Computed values

At the HSE06 hybrid DFT level, monoclinic ZnAu2F8 (space group P2_1/c) shows a calculated smallest valence-to-conduction band separation at the same k-point of 3.99 eV.
At the r2SCAN meta-GGA level, orthorhombic ZrMoN2 (space group Pnma) shows a compression modulus of 291 GPa.
At the learned potential, on a structure that it relaxed and DFT didn't level, the (100) surface of cubic Hf6Fe16Si7 (space group Fm-3m) (slab: large) shows a S adsorption energy from a machine-learned potential (geometry optimized with that potential, not DFT) of -4.45 eV.
At the r2SCAN+rVV10 level, triclinic Zr6CuO (space group P-1) shows a V/N of 19.0 Å³ per atom.
According to r2SCAN meta-GGA, the (111) surface of tetragonal ZrPt2Cu (space group P4/mmm) (slab: large) has a H adsorption energy (r2SCAN) of -0.38 eV, an E_ads of CO (r2SCAN) of -1.145 eV and an E_ads(H) − E_ads(CO) (r²SCAN) of 0.77 eV.
According to rev-vdW-DF2, Ne63Ag (space group Fm-3m) (remark: the magnetic order is undecided) has a net magnetization of 0.02 μB per atom.
According to r2SCAN meta-GGA, tetragonal ThCu2Si2 (space group I4/mmm) has a modulus of elasticity in shear of 79 GPa and a tensile modulus of 199 GPa.
At the r2SCAN+rVV10 level, trigonal ordered CdSe0.5S0.5 (space group P3m1) shows an E_f of -0.75 eV atom⁻¹.